Task: estimate the PBEsol result for a (0001) thin film of Sc$_3$Zr (roughly 8 angstroms thick).
Answer: WF 3.84 eV

Q: What does PBEsol give for the (11$\bar{2}$0) face of BaPdCuSi [R3m, #160] (8.4 Å thin film)?
A: The WF is 3.20 eV.